DFT results

With r2SCAN, we obtain for Ba₆Ca₆MgC₁₃O₃₉ (R3) a m_e* of 2.80 mₑ. Calculations on Ga₂RuCa₂ (Immm) with r2SCAN yield an absorptive part of the interband relative permittivity at 0.5 eV of 27, an absorptive part of the interband relative permittivity at 0.75 eV of 25, an absorptive part of the interband relative permittivity at 1 eV of 21, an absorptive part of the interband relative permittivity at 1.25 eV of 29, an absorptive part of the interband relative permittivity at 1.5 eV of 22 and an absorptive part of the interband relative permittivity at 2 eV of 13.